We ran transition-state theory on r2SCAN+rVV10 on the reaction Si-O + H2S → Si-SH + H-O of one molecule with one Si-O bond in amorphous SiO2 with one OH group to six Si (modelled as Si36O75H6) (at one 1.63 Å bond picked for a low transition state, with the attacked Si bonded to 4 O, and the leaving O to 2 Si at an angle of 136° to the bond) (remark: not checked against measurements; the glass is a bond-switching model; may be several orders of magnitude too high; no tunnelling or back reaction) and found that its log10 of the rate constant in s⁻¹ (once the molecule is beside the bond, 25 °C) is -9.2 and its log10 of the rate per bond in s⁻¹ (in equilibrium with the gas at 1 bar, 25 °C) is -11.0.
We ran r2SCAN with HSE06 band edges on the Sn_Zn defect in zinc-blende ZnS (remark: the host's gap may be too narrow) and found that its transition level above valence band (+2/+1) is 1.49 eV, its transition level below conduction band (+2/+1) is 1.89 eV, its transition level above valence band (+1/0) is 1.85 eV and its transition level below conduction band (+1/0) is 1.52 eV.
When an O atom (neighbours Ga at 1.87 Å (which has 5 O), In at 2.06 Å (5 O), In at 2.13 Å (6 O); 2.66 Å from the defect) at an O vacancy holding one H (charge -1; as H on metal; the missing O was bonded to 2 Ga and 1 Zn; nearest metals Zn at 1.6 Å, Ga at 1.7 Å, Ga at 1.9 Å, Ga at 3.2 Å and Ga at 3.2 Å) in amorphous In-Ga-Zn oxide (In:Ga:Zn = 1:4:1) is calculated with LAK ΔSCF on r2SCAN geometries (remark: not checked against measurements; a learned potential made the glass; metals trap two of the electrons, and in HSE06 such forms are almost never as stable as charge +1; without the cell's charged background, about 0.2 eV higher per unit of positive charge), the core-level O 1s binding-energy shift (relative to its element's mean in the defect-free film) is -0.80 eV.
We ran PBEsol on HSE06 geometries on the Mg_Si-S_C associate in 4H-SiC (4H polytype, charge +1, spin 1/2, on the quasi-cubic site of C and the quasi-cubic site of Si, about C1 symmetry, nucleus: C with 3 Si at 1.81 to 1.84 Å and 1 Mg at 2.03 Å, 3.54 Å from the atom with the most spin) and found that its isotropic ¹³C hyperfine coupling a is 9.25 MHz, its axial ¹³C hyperfine coupling b (A∥ = a + 2b) is 14.7 MHz and its net spin on the atom (in its Voronoi cell) is 0.148 electrons.
When a SnS-type SnSiSSe monolayer in which Si and S sit on the upper side and Sn and Se on the lower side (energy-minimized from a polar starting model) is calculated with HSE06 on r2SCAN+rVV10 geometries (remark: not checked against measurements; another form is lower than the polar one), the in-plane 2D polarization is 529 pC/m, the electrostatic potential step (vacuum above minus below) is -1.023 V and the effective charge of a metal atom over its polar displacement is 4.0 e.
When the reaction N2* → 2 N* on Si-terminated tetragonal WSi2(112) precovered with 14.5 Si per nm² (1.24 nm² of surface per periodic cell) is calculated with harmonic transition-state theory on optB88-vdW//rev-vdW-DF2 (remark: the same calculation in rev-vdW-DF2 missed its lab check on clean surfaces' barriers; the surface itself rearranges; the layer rearranges into a lower form than its reference; an adsorbed state may be short-lived; the barrier may be far too high, as the path may not begin at the reactant's lowest pose; the search may have missed a lower arrangement of the layer), the log10 of the forward rate constant in s⁻¹ (200 °C) is -0.4, the log10 of the forward rate constant in s⁻¹ (300 °C) is 1.2 and the log10 of the forward rate constant in s⁻¹ (400 °C) is 2.3.
We ran PBE0-D3(BJ)/SMD//B3LYP-D4 on the reaction of H₂O₂ with Ge(OGeH₃)₂(OH)–OGeH₃ (model compound for GeO₂) in water that cleaves the Ge–O linkage but not the reagent's O–O bond (3 added explicit waters, c(etchant) = 1 mol/L, along the associative path) (remark: this method missed its lab check; in ωB97M-V/SMD it lies below a neighboring minimum, so is no barrier from that side) and found that its Gibbs energy of the first transition state relative to the separated reactants (Ge-O forms and 2 H transfers, 25 °C) is 61.6 kJ/mol and its Gibbs energy of the second transition state relative to the separated reactants (H transfer, 25 °C) is 60.2 kJ/mol.
We ran HSE06 on interstitial O near the interfaces of the HfO₂/SiO₂ stack on Si(110) (interface 1: SiO₂/top Si(110) face, depth into amorphous SiO₂: 1.1 Å, bonded neighbors: 2 Si (charge 0), 2 Si (charge -2)) (remark: one site in one model; one charge is only metastable; its rebonding leaves an atom further out short of a bond; the defect moves or rebonds away from this site; this method missed its lab check) and found that its transition level above valence band of Si (0/-1) is 4.78 eV, its transition level below conduction band of Si (0/-1) is -3.65 eV, its transition level above valence band of amorphous SiO2 (0/-1) is 8.36 eV, its transition level below conduction band of amorphous SiO2 (0/-1) is -0.88 eV, its transition level above valence band of amorphous HfO2 (0/-1) is 7.63 eV and its transition level below conduction band of amorphous HfO2 (0/-1) is -2.08 eV.
We ran r2SCAN on Ti diffusion along the coincidence interface of Ru(0001) with Si-terminated 3C-SiC(111) (commensurate 4:3 interface supercell, rotated 30°, SiC strained 1.4%/1.4%) (remark: this method missed its lab check; an idealized interface) and found that its activation energy including any defect formation (along [2-1-10]) is 4.59 eV, its activation energy including any defect formation (along [01-10]) is 4.59 eV, its activation energy in the easiest direction minus the bulk's is -0.47 eV and its activation energy in the easiest direction minus the bulk's, plus the segregation energy is -1.43 eV.
We ran r2SCAN on Cl diffusion along the Σ13 (510)[001] STGB in bcc Mo (remark: this method missed its lab check) and found that its migration barrier of the Cl interstitial or interstitialcy (along [001]) is 1.08 eV.
We ran ωB97M-V/C-PCM//B3LYP-D4 on Si(CH₃)(OH)₂–OSiH₃ + HF (aqueous Si–O cleavage, low-k organosilicate cluster model) (no further explicit solvent waters, etchant at 1 M, associative pathway) (remark: this method missed its lab check) and found that its Gibbs energy of the reactant complex relative to the separated reactants (25 °C) is 3.2 kJ/mol, its Gibbs energy of the first transition state relative to the separated reactants (Si-F forms and H transfer, 25 °C) is 102.0 kJ/mol, its Gibbs energy of the intermediate relative to the separated reactants (adduct, 25 °C) is 60.4 kJ/mol, its Gibbs energy of the second transition state relative to the separated reactants (Si-O breaks and H transfer, 25 °C) is 97.7 kJ/mol and its Gibbs energy of the product complex relative to the separated reactants (25 °C) is -7.4 kJ/mol.
We ran HSE06 on r2SCAN geometries on an In atom (bonded to 5 O; 3.50 Å from the defect) at interstitial H (charge -1; as H on metal; nearest metals In at 1.8 Å, Zn at 2.4 Å, Zn at 2.5 Å, In at 2.8 Å and Zn at 3.0 Å) in amorphous mixed oxide of indium, gallium and zinc in the atomic proportions 2:1:3 (remark: such values missed their lab check, which had only other elements; a learned potential made the glass; usually not the lowest form at this charge) and found that its quadrupole coupling C_Q of ¹¹⁵In is -163 MHz.